At the DFT-LDA level, SnGeSe2 (space group Pmc21) (-0.5% biaxial strain in the (001) plane) shows a harmonic average of the effective mass of holes over crystal directions of 0.278 mₑ, an E_strain of 0.362 meV/atom and a mean in-plane stress σ_∥ (positive = tensile) of -0.493 GPa.